DFT results

Compound	Case	Method	Remark	⁷¹Ga C_Q [MHz]	Electric field gradient asymmetry parameter
non-crystalline InGaZnO4	Ga atom (bonded to 6 O; 3.79 Å from the defect) at interstitial H (charge +1; as a hydroxyl; nearest metals Zn at 2.3 Å, In at 2.5 Å, Zn at 2.6 Å, Ga at 2.6 Å and Zn at 2.8 Å)	DFT-r2SCAN	such values missed their lab check; a learned potential made the glass	11.0	0.61